DFT results

r²SCAN predicts that Y2Sc2Te3Se2S2 (space group P-1, No. 2) has a volume of 27.4 Å³/atom.
r2SCAN+rVV10 predicts that 3R-molybdenum disulphide (space group R3m, No. 160) has a density of 4.91 g/cm³, an energy above competing phases of -258 meV/atom and a cohesive energy of 5.04 eV/atom. Measurements on it find a density of 5.0098 g/cm³ (3R, single crystal). Measurements on MoS2 (P63/mmc) find a cohesive energy of 5.18 eV per atom.